Computed values

Formula, Space group, Case, Functional, Remark, Result
CuRbO2, "P21/m, #11", -, evGW0@PBEsol, -, calculated band gap Eg 3.7 eV
GdB2 (gadolinium diboride), -, "slab model of the (11-20) surface, ≈8 Å thick, Gd → Hf substitution at the outermost Gd sites", DFT (r2SCAN), -, electronic DOS in a window of about ±0.2 eV centered on the Fermi energy 0.504 states/eV per atom; spin polarization P close to the Fermi level -6.75 %; maximum site-projected spin moment 7.104 μ_B
ZnRuBa2N, "P4/mmm, #123", -, DFT-PBEsol, -, electronic DOS in a window of about ±0.4 eV centered on the Fermi energy 0.521 states/eV per atom
Tl2CaBr4, "C2/m, #12", -, DFT (r2SCAN), -, formation energy from the elements -1.7 eV atom⁻¹
MnVZr2Ge2, "P-4m2, #115", "manganese-site copper (Cu_{Mn}), 1 out of 4", r²SCAN+rVV10, doubtful, electronic DOS in a window of about ±0.4 eV centered on the Fermi energy 0.529 states/eV per atom; spin polarization P close to the Fermi level -9.79 %; total spin magnetic moment of the cell 1.367 μ_B; maximum site-projected spin moment 3.325 μ_B
InAlGa8Fe2, "I4/m, #87", -, vdW-DF2, -, calculated band gap Eg 0.0 eV
MgLa2IrO6, -, "(010) film, about 8 Å thick, with Se for the outermost O", SOGGA, -, total magnetic moment per atom 0.0 Bohr magnetons per atom
HfSe3 (hafnium triselenide), "P21/m, #11", "selenium-site cadmium (CdSe) (site 2 of 3), 1 out of 24", HSE06+D3(BJ), -, substitution energy 0.4 eV
AlIr2Ta2Sb, "Fdd2, #43", -, DFT-PBEsol, -, calculated widest gap in the density of states around EF 0.534 eV; calculated E_gap (HOMO-LUMO) 0.534 eV
In2Pd9Y, "P4/mmm, #123", "neutral palladium-on-indium antisite (PdIn), pure-element reservoirs, 24-atom supercell", r²SCAN+SOC, doubtful: it includes the strain energy of another functional's geometry, defect formation energy 2.0 eV
AgAuZrHf (110) surface, "P4mm, #99", 4.9-Å-thick slab, DFT (r2SCAN), -, mean NN distance 2.794 Å; separation of the film's two opposite outermost atomic planes 2.847 Å; smallest interatomic separation 2.714 Å
SnPbSr2O6, "P21/c, #14", "lead-site antimony (SbPb), 1 out of 4", r²SCAN+SOC, -, substitution energy -2.1 eV